DFT results

| Formula | Space group | Functional | Remark | Energy relative to the P-43m phase [meV per atom] |
|---|---|---|---|---|
| rhombohedral tetrairon nitride | R-3m | DFT-LDA | doubtful: it includes the strain energy of another functional's geometry | -184.0 |